Crystal & Space group & Case & Functional & Result \\
\hline
Co2N & - & (100) film, about 8 Å thick, with Ir for the outermost Co & vdW-DF3-opt1 & average DOS within approximately ±0.2 eV of the Fermi level 0.867 states/eV per atom \\
Hf3Zr2CN4 & I4mm & (110) surface, 4.5 Å film & r²SCAN & surface energy 1.71 J/m² \\
K4H3F & I4/mmm & - & HSE06 & unit-cell parameter a 5.566 angstrom; unit cell dimension c 11.19 angstrom; theoretical density 1.710 g/cm3; mean NN distance 2.747 angstrom; shortest nearest-neighbor distance 2.687 angstrom \\
Sr2TiRuO6 & Fm-3m & neutral Ru vacancy, 40-atom cell, from the pure elements & r²SCAN & formation energy E_f 5.56 eV \\
Y2GaSi2 & Immm & - & r²SCAN & E_form -0.77 eV/atom \\
Mn4AuC2As & P-6m2 & - & HSE06 & net spin moment 1.49 Bohr magnetons per atom \\
Mg3PdIn & C2/m & (110) surface, 8.3 Å film & r²SCAN & E_vac − E_F 3.69 eV \\
Y3ScAg2 & P4/mmm & (110) surface, 10.0 Å film & HSE03 & E_vac − E_F 3.09 eV \\